DFT results

Task: estimate the TASK on r2SCAN geometries result for bulk ZnO (P63mc) in which arsenic occupies 6.25% of the zinc positions (impurity density 2.6×10²¹ cm⁻³) (neutral dopant superlattice, lattice fixed at the undoped r2SCAN value, C_s site, without SOC) (remark: the same calculation in HSE06 missed its lab check).
Answer: calculated change in E_g on adding as many electrons to the undoped host in jellium -0.145 eV, optical bandgap increase of the undoped host with as many excess electrons in a homogeneous neutralizing background 1.833 eV, electron effective mass from the plasma frequency (undoped host in jellium, same n) 0.556 mₑ and unscreened ω_p of the jellium-compensated pristine host at equal electron concentration 2.56 eV

Task: estimate the LAK on r2SCAN geometries result for an O atom (neighbours Ga at 1.89 Å (which has 5 O), Ga at 1.97 Å (5 O), Zn at 2.03 Å (4 O), In at 2.29 Å (5 O); 3.65 Å from the defect) at interstitial H (charge -1; as H on metal; nearest metals Ga at 1.8 Å, In at 1.9 Å, Ga at 2.2 Å, Ga at 3.2 Å and Ga at 3.3 Å) in amorphous In-Ga-Zn oxide (In:Ga:Zn = 1:4:1) (remark: such values missed their lab check; a learned potential made the glass; usually not the lowest form at this charge; includes a lasting rearrangement of the glass).
Answer: C_Q (e²qQ/h) of ¹⁷O 2.53 MHz and quadrupolar asymmetry parameter η_Q 0.52

Task: estimate the rev-vdW-DF2 result for the splitting of adsorbed SiCl₃N(C(CH₃)(NCH₃))(CH₃) into surface-bound SiCl₃ and N,N'-dimethylacetamidinate fragments on the CoSi₂(110) face terminated by both cobalt and silicon (Me-amd: N,N'-dimethylacetamidinate) (remark: the saddle is mainly another motion than the bond's breaking).
Answer: N-Si bond length in the transition state (breaking bond) 1.85 Å, transition-state imaginary-mode wavenumber with immobile slab atoms, sign dropped 127 cm⁻¹, transition-state net Bader charge of the adsorbate -0.94 e and ZPVE correction to the forward barrier height -0.05 eV

Q: What does LAK on r2SCAN geometries give for S-doped InN (P63mc, 2.78% of N sites substituted, 8.9×10²⁰ cm⁻³) (non-SOC calculation, ordered array of neutral impurities, host at its undoped r2SCAN lattice constants) (remark: not checked against measurements)?
A: The E_F − E_CBM is 1.499 eV.

Q: What does HSE06 on r2SCAN geometries give for an O atom (neighbours In at 2.12 Å (which has 5 O), In at 2.16 Å (5 O), In at 2.27 Å (5 O), In at 2.34 Å (4 O); 3.14 Å from the defect) at an O vacancy with one H 2.3 Å away (charge -1; as H on metal; the missing O was bonded to 4 In; the metals nearest to the vacant site are Ga at 1.6 Å, In at 2.2 Å, In at 2.3 Å, In at 2.6 Å and In at 3.7 Å) in amorphous indium gallium oxide with an atomic In:Ga ratio of 3:1 (remark: such values missed their lab check; a learned potential made the glass; it may ionize in a larger cell; metals trap two of the electrons, and in HSE06 such forms are almost never as stable as charge +1)?
A: The C_Q (e²qQ/h) of ¹⁷O is -2.41 MHz and the quadrupolar asymmetry parameter η_Q is 0.73.

Task: estimate the r2SCAN+rVV10//rev-vdW-DF2 result for CH₂ coadsorbed with acac on Mo(110) (acac preadsorbed at 2.3 nm⁻²) (1.75 nm² cell, acac: acetylacetonate) (remark: the same calculation in rev-vdW-DF2 missed its lab check on clean surfaces; the layer rearranges into a lower form than its reference).
Answer: formation energy ΔE_f with respect to gaseous CH₄ and H₂ 0.38 eV

Q: What does r2SCAN meta-GGA give for a vacancy on the arsenic sublattice neighboring a beryllium atom occupying a gallium lattice site in gallium arsenide (m = 1 μB (q = +1) and 0 μB (q = 0), metastable geometry for q = +1 and 0) (remark: one charge is never the lowest (negative U); one charge would lose its carrier to a band; from an extrapolated curve; such values missed their lab check)?
A: The lattice relaxation energy in charge state +1, starting from the relaxed structure of charge state 0 is 0.60 eV.

Q: What does LAK on r2SCAN geometries give for an O atom (bonded to 1 In, 2 Ga and 1 Zn; 3.79 Å from the defect) at interstitial H (charge +1; as a hydroxyl; nearest metals Zn at 2.5 Å, In at 2.7 Å, Zn at 2.7 Å, In at 2.8 Å and Ga at 3.1 Å) in amorphous In-Ga-Zn oxide (In:Ga:Zn = 2:3:1) (remark: such values missed their lab check; a learned potential made the glass; includes a lasting rearrangement of the glass)?
A: The C_Q (e²qQ/h) of ¹⁷O is -1.12 MHz.

Q: What does RPBE//rev-vdW-DF2 give for the reaction Co(iPr-amd)2* → Co(CH3CH(CH3)NC(CH3)NC(CH3)CH3)(iPr-amd)* + H* on Co/Si-terminated CoSi(100) precovered with 1.9 N(CH3)2 per nm² (1.56 nm² cell, iPr-amd: N,N'-diisopropylacetamidinate) (remark: close to its periodic image, so may depend on the cell's size; the barrier may be far too high, as the path may not begin at the reactant's lowest pose; may be bound too weakly, as this method favours another spin; the reactant is unbound in this method, so this means little)?
A: The barrier height from the adsorbed reactant to the transition state is 2.53 eV.

Task: estimate the r2SCAN-D4/SMD//B3LYP-D4 result for OH⁻-induced splitting of Ge(SiH₃)(OH)F-SiH₃ (SiGe model cluster) at its Ge–Si bond under aqueous conditions (extra explicit waters: 3, etchant: 1 M, mechanism: associative) (remark: this method missed its lab check).
Answer: relative Gibbs energy of the post-reaction complex (25 °C, separated reactants as zero) -46.6 kJ mol⁻¹

Task: estimate the HSE06 hybrid DFT result for an O vacancy with added S near the interface of amorphous La2O3 on amorphous SiO2 (0.5 Å into the amorphous La2O3 from interface 1) (remark: one site in one model; not checked against measurements).
Answer: passivation reaction energy (negative if exothermic) exchanging atoms with orthorhombic S₈, Fermi level at mid-gap of amorphous La₂O₃ -2.23 eV and passivation energy, H₂S in and H₂ out, exothermic < 0, Fermi level at amorphous La₂O₃ mid-gap -1.81 eV

Task: estimate the HSE06 hybrid DFT result for silver at an interstitial site in α-alumina (R-3c, rhombohedral) (charge 0, spin 1/2, about C3 symmetry, nucleus: Al with 3 O at 1.78 Å and 1 Ag at 2.17 Å, with the most spin) (remark: this charge is never the stable one; the isotropic part lacks core polarization).
Answer: smallest-magnitude principal value of the ²⁷Al hyperfine tensor 1249 MHz, ²⁷Al principal hyperfine constant A_ii (middle in magnitude) 1249 MHz and aluminum-27 A-tensor principal value with the largest magnitude 1356 MHz